Simulation summary

[GGA-PBE] rhombohedral GaInZn3O6 (R3m, no. 160), uniaxial strain ∥ [0001]: -3%: hole conductivity effective mass (directional harmonic mean) = 0.974 m_0, strain energy = 5.983 meV per atom, longitudinal stress in uniaxial tension (+) or compression (−) = -4.969 GPa